Computed values

Task: estimate the HSE06 result for monoclinic CuLaSTe (P21/c).
Answer: mean distance from La to its 4 nearest neighbours 2.934 Å

Q: What does r2SCAN give for LaY5Ir2O14 (C2/m)?
A: The mean distance from La to its 4 nearest neighbours is 2.427 Å and the mean distance from Y to its 4 nearest neighbours is 2.269 Å.